Compound & Symmetry & Case & Theory & Result \\
\hline
Hf$_{2}$AgCu & No. 99 & neutral Cu vacancy (V$_{\mathrm{Cu}}$), 32-atom cell & r2SCAN+SOC & density of states within about 0.4 eV of the Fermi level 0.510 states/eV per atom \\
Mg$_{2}$Au$_{4}$CuSn & No. 166 & - & HSE06 & density of states within about 0.4 eV of the Fermi level 0.241 states/eV per atom \\
BaCu$_{3}$O$_{4}$ & No. 65 & Bi on the Cu site (Bi$_{\mathrm{Cu}}$) (site 1 of 2), 16.7% Bi & r²SCAN & density of states within about 0.4 eV of the Fermi level 0.193 states/eV per atom; spin polarisation near the Fermi level -65.15 %; net spin moment of the cell 2 μB; largest spin moment on one atom 0.523 μB \\
Mg$_{4}$NiRhCo$_{2}$Sb$_{4}$ & No. 23 & - & HISS & density of states within about 0.4 eV of the Fermi level 0.250 states/eV per atom; spin polarisation near the Fermi level 1.80 %; largest spin moment on one atom 1.747 μB \\